| Compound | Space group | Case | Theory | Result |
|---|---|---|---|---|
| SNAS (Sr3Al3NbSi2O14) | - | - | r2SCAN | formation energy -3.28 eV per atom |
| Bi3SeS3 | P2_1/m, monoclinic | (001)-oriented surface, SeS termination above 2 Bi | r²SCAN+rVV10 | surface energy 0.36 J/m² |